Simulation summary

A surface O atom (bonded to 2 Si, and to Hf of the adsorbate; 0.5 Å below the adsorbate-free surface's top heavy atom) beside intact adsorbed Hf(NEtMe)4 on amorphous SiO2 after drying, with 1.4 free OH/nm² and exposed, strained Si centers (surface coverage 0.69 nm⁻²) was studied in HSE06 ΔSCF on r2SCAN+rVV10 geometries (remark: its lab check passed, but had no case like this; one small patch, and a learned potential made the glass; the surface is metastable, as it has a lower form; at best metastable, as a reacted form is lower), where its core-level O 1s binding energy (from the vacuum level of the adsorbate-free surface, calibrated to one measured line) equals 537.33 eV and its core-level O 1s binding-energy shift (relative to the substrate's own line) equals -0.83 eV.